Calculated properties

formula, case, functional, remark, C_Q(¹⁷O) [MHz], asymmetry parameter of the nuclear quadrupole interaction
a-GaZnO (Ga:Zn = 1:5), "O atom (bonded to 1 Ga and 3 Zn; 3.65 Å from the defect) at interstitial H (charge +1; as a hydroxyl; nearest metals Zn at 2.4 Å, Zn at 2.6 Å, Zn at 3.1 Å, Ga at 3.1 Å and Zn at 3.1 Å)", r2SCAN, such values missed their lab check; a learned potential made the glass, 1.87, 0.59